Simulation summary

formula; case; method; remark; H(298 K) − ΣH(free reactants, 298 K) [kJ mol⁻¹]
pre-reactive complex for gas-phase ligand exchange between AlF3 and SiH2Cl2 to form AlClF2 and SiH2ClF; spin singlet; ωB97M-V//ωB97X-D3(BJ); not checked against measurements; -59.0
reactant-complex minimum on the gas-phase potential energy surface for the protolysis WCl5 + (CH3)3CNH2 → W((CH3)3CNH)Cl4 + HCl; spin multiplicity 2; ωB97M-V//ωB97X-D3(BJ); "not checked against measurements; strong spin-orbit coupling is left out"; -129.9
reactant complex of the gas-phase ligand exchange Ti(N(CH3)2)2Cl2 + AlH3 → TiH(N(CH3)2)Cl2 + AlH2(N(CH3)2); spin singlet; ωB97M-V//ωB97X-D3(BJ); not checked against measurements; -90.4
pre-reactive complex in the gas-phase insertion reaction of GaF3 with SiCl2 to give Ga(SiCl2F)F2; spin singlet; r²SCAN-D4//ωB97X-D3(BJ); not checked against measurements; -138.5
pre-reaction complex of the gas-phase reaction MoOF4 + Si(OH)(CH3)(OSiH3)2 → Mo(OSi(CH3)(OSiH3)2)(OH)F4; "singlet; second reactant: a molecular model of a silanol beside a methyl; surface modeled: a low-k organosilicate"; PBE0-D3(BJ)//ωB97X-D3(BJ); not checked against measurements; -71.4
reactant-side complex (gas-phase protolysis, HfCl4 + HCOOH → Hf(HCOO)Cl3 + HCl); spin singlet; PBE0-D3(BJ)//ωB97X-D3(BJ); not checked against measurements; -74.2
precomplex for the vapor-phase conversion of Al(CH3)3 and Si(OCH3)(OSiH3)3 into Al(OSi(OSiH3)3)(CH3)2 and C2H6; "singlet; second reactant: a molecular model of a methoxy group; surface modeled: silica"; PBE0-D3(BJ)//ωB97X-D3(BJ); not checked against measurements; -75.0
pre-reaction complex of the gas-phase oxidative addition CuCl + HCl → CuHCl2; spin singlet; ωB97M-V//ωB97X-D3(BJ); not checked against measurements; -76.1
an intermediate of the gas-phase silylation Pt(acac)2 + SiH4 → Pt(SiH3)(acac) + Hacac; "singlet, whose only reacting bonds are the old Pt-O and the new Pt-Si; Hacac: acetylacetone (enol), acac: acetylacetonate"; r²SCAN-D4//ωB97X-D3(BJ); not checked against measurements; -53.8
an intermediate of the gas-phase ligand exchange CoCp(CO)2 + AlH3 → CoH(CO)2 + AlH2Cp; singlet, with both the old and the new bonds; PBE0-D3(BJ)//ωB97X-D3(BJ); not checked against measurements; -9.4
pre-reactive complex for gas-phase ligand exchange between SiCl(CH3)3 and AlCl3 to form SiCl2(CH3)2 and Al(CH3)Cl2; spin singlet; ωB97M-V//ωB97X-D3(BJ); not checked against measurements; -69.8
product complex of the gas-phase reaction MoCl5 + Si(OH)(NH2)3 → Mo(OSi(NH2)3)Cl4 + HCl; "doublet; second reactant: a molecular model of a silanol on nitride; surface modeled: silicon nitride"; PW6B95-D3(BJ)//ωB97X-D3(BJ); not checked against measurements; -110.6